Computed values

Formula, Case, Functional, Remark, Shortest F-Hf bond length between adsorbate and surface [angstrom], "r_min(H···F), hydrogen bond F–H···F with adsorbate as H donor [angstrom]", Largest change in F–H bond distance upon adsorption [angstrom]
HF adsorbed on an amorphous HfO₂ surface carrying 6.7 F per nm², "coverage 0.84 × 10¹⁴ cm⁻², molecular state", r2SCAN+rVV10, "one small patch, and a learned potential made the glass; the surface is metastable, as it has a lower form; at best metastable, as a reacted form is lower in r2SCAN+rVV10; a bond of the surface opens", 2.19, 1.29, 0.107